[HISS] B2 TiRu in Pm-3m: electronic density of states near the Fermi level (within about 0.4 eV) = 0.134 states/eV per atom
[TM] Cd₂Al₇GeAs₈S₂ in Cm, long dopant–dopant distance: theoretical widest DOS gap near the Fermi level EF = 0.814 eV, theoretical energy gap between occupied and unoccupied states = 0.000 eV
[PBEsol] InFeF₃ in Pm-3m, Rh_Fe, on 1 of 7 sublattice sites (remark: doubtful): electronic density of states near the Fermi level (within about 0.4 eV) = 0.545 states/eV per atom, spin polarization around the Fermi energy = -98.34 %, M_tot per cell = 23 μB, maximum local spin moment = 3.575 μB
[PBEsol] AuCu3 in I4/mmm, (100) surface, 3.7 Å film: surface formation energy = 1.6 J/m^2